Computed values

## CsPRb2 (space group Fm-3m)
HSE12s results
elastic constant C44: 9.96 GPa
Poisson's ratio (Hill average): 0.312
longitudinal speed of sound in a polycrystal: 2.568 km/s
transverse speed of sound in a polycrystal: 1.342 km/s
elastic Debye temperature: 133.8 K